Calculated properties

Crystal & Case & Theory & Remark & Charge-state transition level (+/0) referenced to the VBM [eV] & Donor ionization energy (+/0) [eV] \\
\hline
baddeleyite-type hafnium oxide & H–O complex (Hᵢ–Oᵢ), total spin moment of 0 μB in the +1 charge state and 1 μB in the 0 charge state, with a metastable structure in the 0 charge state & HSE06 & one charge is never the lowest (negative U) & 2.57 & 3.15 \\